## Ta2Ni2AlIn (P-4m2)
HSE06 results
ρ_calc: 10.40 g/cc
average nearest-neighbour interatomic distance: 2.513 Å
a-axis length: 4.123 Å
lattice constant c: 5.833 Å
Ni-site bond length averaged over the 8 nearest neighbours: 2.526 Å

## Ca2SrTeN4 (Pmn2_1)
HSE06 results
remark: doubtful: two programs disagree under PBEsol
index of refraction at 589 nm: 2.133

## InCaBr3 (R3m)
PET-OMAD-S (machine-learned potential) results
elastic stiffness c44: 11.87 GPa
Poisson's ratio (Hill): 0.308
polycrystalline longitudinal elastic wave velocity v_l: 2.752 km/s
speed of sound (shear waves, polycrystal): 1.448 km/s
elastic-constant Debye temperature T_D: 145.7 K

## Au6Si2O7 (P2/c)
rMGGAC results
density of states within about 0.4 eV of the Fermi energy: 0.146 states/eV per atom

## Nb5O2 (I4/mmm)
r2SCAN+D3(BJ) results
V/N: 13.9 Å³/atom

## CuFe2ScZr2 (I4mm), +3.6% biaxial strain in the (110) plane
r²SCAN results
density of states within about 0.4 eV of the Fermi energy: 0.607 states/eV per atom
energy relative to the unstrained structure: 31.70 meV/atom
⟨σ_∥⟩ (tension positive): 8.567 GPa

## Al2Fe5V (R-3m)
r²SCAN results
remark: doubtful: the cell isn't fully relaxed
density of states within about 0.2 eV of the Fermi energy: 0.896 states/eV per atom
spin polarization ratio near the Fermi energy: -39.69 %
largest atomic spin magnetic moment: 2.628 μB

## Sr2RhCoSi2 (P-4m2), +3.6% biaxial strain in the (001) plane
LDA results
density of states within about 0.2 eV of the Fermi energy: 0.782 states/eV per atom

## Ga2MnV3C2 (P-3m1), P-3m1 order with 17% unlike pairs
r²SCAN results
density of states within about 0.4 eV of the Fermi energy: 0.451 states/eV per atom
spin polarization ratio near the Fermi energy: -19.36 %
largest atomic spin magnetic moment: 2.874 μB
relative energy E_rel (reference: P3m1 ordering): -0.550 meV/atom

## NiPtCoFe (Pmmm), +1% uniaxial strain along [010]
PET-OMat-S (machine-learned potential) results
V/N: 12.4 Å³/atom

## Al8As3Sb5 (R3m), R3m order with 12% unlike pairs
r²SCAN results
E_rel (reference: R3m ordering, 25% unlike pairs): -0.963 meV/atom

## CdCuNaS2 (P3m1)
r2SCAN+rVV10 results
V/N: 19.7 Å³/atom

## Al2Gd3Ge2 (Cmcm)
PBE+U results
magnetic moment per atom: 3.20 μ_B/atom

## Mo3W2Ta3 (Pmmm)
PBEsol results
formation energy per atom: -0.13 eV per atom

## PtRaCl6 (R-3m), +0.75% biaxial strain in the (0001) plane
r²SCAN results
V/N: 27.0 Å³/atom

## Z phase (CrNbN), +1% uniaxial strain along [110], other dimensions held
PBEsol results
density of states within about 0.2 eV of the Fermi energy: 0.391 states/eV per atom
energy relative to the unstrained structure: 2.247 meV/atom
uniaxial stress σ (positive in tension): 6.792 GPa

## RhIrV3 (Cmcm)
PBEsol results
formation energy per atom: -0.26 eV per atom

## AgNiB2F8 (P-3m1)
PBEsol results
calculated band gap: 0.00 eV

## AlInB8P6Sb4 (Pm), -2% uniaxial strain along [010]
HSE06 results
calculated smallest direct gap: 0.599 eV
energy relative to the unstrained structure: 4.318 meV/atom
uniaxial stress σ (positive in tension): -4.640 GPa

## Hg3CdS3Te (R3m)
PET-OMat-S (machine-learned potential) results
lowest optical phonon frequency at Γ (imaginary shown as negative): 16.16 cm-1

## RbIBr2 (R-3m)
PBEsol+D3 results
hole eff. mass (directional harmonic avg.): 1.615 m_e

## platinum(III) bromide (P321)
PBEsol results
density of states within about 0.4 eV of the Fermi energy: 0.537 states/eV per atom

## ScTiMn4 (P4/mmm)
PET-OMat-S (machine-learned potential) results
formation energy per atom: -0.09 eV per atom

## TaO2 (I41/amd)
RPA@r2SCAN results
formation energy per atom: -2.69 eV per atom